NbMo$_{4}$ intermetallic (I4/m), (100) slab, 10.6-Å-thick slab
functional: r²SCAN
work function: 4.17 eV

Ba5Al5Sn (P-6m2), Bi substituting for Sn, 1 in 4
functional: GGA-PBEsol
density of states N(E) averaged over approximately E$_{F}$ ± 0.4 eV: 0.435 states/eV per atom